| crystal | case | method | remark | result |
|---|---|---|---|---|
| a-InGaZnO$_4$ cooled at a rate of 270 × 10¹² K/s | O atom (of those within 4 Å) whose 1s level changes most at an O vacancy (charge +2) | r2SCAN ΔSCF | not checked against measurements; a learned potential made the glass; some sites aren't minima in HSE06; some sites include a lasting rearrangement of the glass | scatter (1σ) of the core-level O 1s binding-energy shift (over 32 sites) 0.56 eV |
| the reaction cyclo[C(C(C)(CH3))CHCHC(CH3)CHCH]* + O* → cyclo[C(C(C)(CH3))CHCHC(CH2)CHCH]* + OH* on Ru(0001) | - | r2SCAN+rVV10//rev-vdW-DF2 | not checked against measurements | reaction energy (each species adsorbed separately) 0.40 eV |
| reaction SeOBr$_2$(g) → SeBr$_2$(g) + O(g) | - | r2SCAN-D4//ωB97X-D3(BJ) | not checked against measurements | bond dissociation energy at 0 K 3.86 eV |
| formation of SeO$_2$⁺ by gas-phase elimination of atomic Cl from the rearranged molecular ion SeO$_2$Cl⁺ | - | ωB97M-V//ωB97X-D3(BJ) | not checked against measurements | dissociation energy at 0 K 2.60 eV |